Compound; Symmetry; System; Method; Remark; Result; expt.
TaNb2P3; Fdd2, no. 43; -; MACE-MPA-0 (machine-learned potential); -; atomic volume 15.5 Å^3/atom; -
HfSnO4; Cmmm, no. 65; +2.4% isotropic strain within the (001) plane; PBEsol; -; atomic volume 12.7 Å^3/atom; -
B-Nb2O5; C2/c, no. 15; -; r2SCAN; doubtful: it includes the strain energy of another functional's geometry; formation energy from the elements -2.93 eV/atom; Nb2O5 (Ta2O5 type): formation enthalpy -1904 kJ/mol (298 K)
MgCaZnO3; P3m1, no. 156; -; MACE-MPA-0 (machine-learned potential); -; atomic volume 14.2 Å^3/atom; -
LiAg2Al2; P4/nmm, no. 129; -; PET-OMAD-S (machine-learned potential); -; "elastic constant C11 35.59 GPa; elastic constant C12 77.71 GPa; elastic constant C13 64.75 GPa; elastic constant C33 112.8 GPa; elastic constant C44 12.83 GPa"; -
Nb2WCN2; P3m1; -1.6% uniaxial strain along [0001]; SevenNet-0 (machine-learned potential); -; atomic volume 11.0 Å^3/atom; -
Ca5Ga2As6; Pbam, no. 55; -2.4% isotropic strain within the (100) plane; r2SCAN; -; "strain energy 12.31 meV per atom; average of the two in-plane principal stresses (tension taken as positive) -3.487 GPa"; -
PdNi3Al4; P4/mmm, no. 123; -; AM05; -; calculated energy gap 0.00 eV; -